First-principles data

Ga3AlPAs3 in R3m by HSE06 -> volume 22.3 Å³ per atom
Al2PNbO8 in Cmmm by HSE06 -> computed smallest direct gap 2.693 eV
YAgO2 in P63/mmc by HSE06 -> computed band gap 3.88 eV
AgLiHgSiTe4 in I-4 by mTASK -> computed smallest direct gap 1.289 eV
La2InGa3Al4 in Amm2 by SevenNet-l3i5 (machine-learned potential) -> volume 21.6 Å³ per atom
LiCd2AlSe4 in I-4, at p = 4 GPa by r2SCAN+D4 -> mean electronic relative permittivity 5.474, long-wavelength refractive index (mean over directions) 2.340, birefringence (extraordinary less ordinary index) -0.038
GaCl2I in P-1, at p = 1 GPa by HSE06+D3 -> volume 30.7 Å³ per atom
YNaSSe in Cmmm by HSE06 -> computed band gap 2.61 eV
PbGe5Si2 in Pmm2 by PBEsol -> formation energy 0.13 eV per atom
Cd5SSe2Te2 in R3m by PBEsol (remark: without LO-TO splitting) -> highest zone-center phonon 269 cm⁻¹
Sc2NbZn in P4/mmm, at the lattice parameters of Sc2ZrZn by HSE06 -> computed band gap 0.00 eV
pyrochlore calcium pyrotantalate by PBEsol (remark: doubtful: two programs disagree under PBEsol) -> static dielectric constant 62.7; vs lab value: Ca2Ta2O7 (monoclinic weberite polytype): static permittivity 22.6 (ceramic, microwave frequency, corrected for porosity)
Heusler FeCo2Sn in Fm-3m by r2SCAN -> density 9.169 g/cm³, mean distance to the nearest neighbour 2.581 Å, lattice constant a 5.961 Å, mean distance from the Sn site to its 8 nearest neighbours 2.581 Å
Sc2MgO4 in R3m by MACE-MPA-0 (machine-learned potential) -> lowest optical phonon at the zone centre (negative if imaginary) 99.46 cm⁻¹
Sr2Se3 in I41md, on the lattice of Ba2Se3 by PET-OMat-S (machine-learned potential) -> lowest optical phonon at the zone centre (negative if imaginary) -54.91 cm⁻¹
LaCu2In3 in P6/mmm by r2SCAN -> bulk modulus 78 GPa